Simulation summary

[GGA-PBE] SnPb3Se4 (space group Cmmm): average volume per atom = 29.3 Å3/atom
[GGA-PBE] Co2CS (space group Pmn21), -1.5% biaxial strain in the (010) plane, other dimensions held: DOS within ~0.2 eV of EF = 0.736 states/eV per atom, E_strained − E_unstrained = 7.533 meV atom⁻¹, average of the two in-plane principal stresses (tension taken as positive) = -7.042 GPa
[GGA-PBEsol] Ni3AgCuIn (space group P3m1): lattice parameter a = 4.182 Å, c-axis length = 5.160 Å, density ρ = 9.825 g/cm3, mean distance to the closest neighbouring atom = 2.516 Å
[GGA-PBEsol] 211 MAX phase V2AlC: DOS within ~0.2 eV of EF = 0.571 states/eV per atom
[MACE-MPA-0 (machine-learned potential)] hexagonal ScTi4AlN2 (scandium titanium aluminum nitride) (space group P-6m2): lowest q = 0 optical phonon frequency ν_opt (minus sign if imaginary) = 59.84 cm-1
[GGA-PBE] tetragonal ZnO (zinc oxide) (space group P4_2/mnm), -0.5% biaxial strain in the (001) plane: lattice strain Δd/d0 of the (001) planes = 0.497 %
[HSE] orthorhombic Rb2PbO3 (rubidium lead oxide) (space group Cmcm): theoretical min. direct gap = 2.813 eV
[AM05] monoclinic ZrW2HfSi4 (zirconium tungsten hafnium silicide) (space group Pm): average volume per atom = 15.4 Å3/atom
[DFT-LDA] trigonal Sn2Si4C3Ge3 (space group P3m1) (remark: doubtful: it includes the strain energy of another functional's geometry): formation energy per atom = 0.17 eV atom⁻¹
[AM05] rhombohedral NaOH (space group R3m), +0.75% shear strain between [0001] and [11-20]: average electron effective mass = 0.44 m₀
[PET-OMat-S (machine-learned potential)] cubic SrSi2 (remark: without LO-TO splitting): highest Γ-point phonon frequency = 405 cm-1
[r²SCAN] GaSe (gallium selenide), two-dimensional crystal: E_vac − E_CBM = 3.60 eV
[EAM (force field)] orthorhombic Ta-W-Mo compound Ta2WMo2 (space group Fmmm), +1.6% uniaxial strain along [001]: E_strained − E_unstrained = 3.630 meV atom⁻¹, applied uniaxial stress (σ > 0 for tension) = 4.437 GPa
[RPBE] CrGeTe3, two-dimensional crystal: highest spin moment of any atom = 2.821 μB
[GFN1-xTB (tight binding)] tetragonal GeSi3 (space group P-4m2), -1.5% biaxial strain in the (001) plane: lowest q = 0 optical phonon frequency ν_opt (minus sign if imaginary) = 98.42 cm-1
[GGA-PBEsol] tetragonal YSc2InN4 (yttrium scandium indium nitride) (space group P4/mmm): single-crystal elastic constant C33 = 348.2 GPa, single-crystal elastic constant C44 = 134.6 GPa
[r²SCAN] α-PbF2 (space group Pnma) (remark: doubtful: it includes the strain energy of another functional's geometry): formation energy per atom = -2.58 eV atom⁻¹; vs expt.: formation enthalpy -677 kJ/mol (orthorhombic)
[HSE06@PBE] CsLiNb2O6 (space group R3): theoretical Eg = 5.91 eV
[PBE+U] hexagonal Ag2Cr3TaO8 (silver chromium tantalum oxide) (space group P6_3mc): formation energy per atom = -2.04 eV atom⁻¹
[GGA-PBEsol] rock-salt LaP, +1.5% biaxial strain in the (001) plane: E_strained − E_unstrained = 6.790 meV atom⁻¹, average of the two in-plane principal stresses (tension taken as positive) = 2.721 GPa
[PET-OMAD-S (machine-learned potential)] tetragonal KNaPdH4 (potassium sodium palladium hydride) (space group I-4m2): formation energy per atom = -0.27 eV atom⁻¹
[GGA-PBE] monoclinic LiBSe2 (space group Cm), at 20 GPa: average volume per atom = 14.1 Å3/atom
[MACE-MPA-0 (machine-learned potential)] W3MoC4 (space group Amm2): bulk elastic modulus = 459 GPa
[HSE] NiO8Cl2, two-dimensional crystal: E_vac − E_VBM = 9.94 eV